According to DFT-r2SCAN, 2H-SiC (space group P6₃mc) (started as wurtzite) (remark: doubtful: it includes the strain energy of another functional's geometry) has a relative total energy (P3m1 phase taken as zero) of -912.1 meV per atom.
At the r2SCAN+SOC level, 2H-GeC (started as wurtzite) shows a relative total energy (P3m1 phase taken as zero) of 3.56 meV per atom.
At the DFT-PBEsol level, Zn2SSe (space group R3m) shows a relative total energy (P3m1 phase taken as zero) of -1.08 meV per atom.
According to PW91, wurtzite SiGe has a relative total energy (P3m1 phase taken as zero) of 13.09 meV per atom.
According to WC, Cd2SeTe (space group R3m) has a relative total energy (P3m1 phase taken as zero) of -2.18 meV per atom.
According to PET-OMAD-S (machine-learned potential), gamma AlTi has a relative total energy (P3m1 phase taken as zero) of -296.3 meV per atom.
At the MACE-MPA-0 (machine-learned potential) level, Ga₂AsBi (space group P4̄m2) shows a relative total energy (P3m1 phase taken as zero) of -26.94 meV per atom.
At the DFT-PBEsol level, CuPt-ordered GaInSb₂ shows a relative total energy (P3m1 phase taken as zero) of -10.62 meV per atom.
At the DFT-PBE level, 15R-ZnS (space group R3m) shows a relative total energy (P3m1 phase taken as zero) of 0.44 meV per atom.
According to DFT-PBE, CuAu-type GaInAs₂ has a relative total energy (P3m1 phase taken as zero) of -17.50 meV per atom.